| crystal | space group | functional | energy of formation [eV/atom] |
|---|---|---|---|
| tetragonal DyAgTe₂ | P4̄2₁m | HSEsol | -1.11 |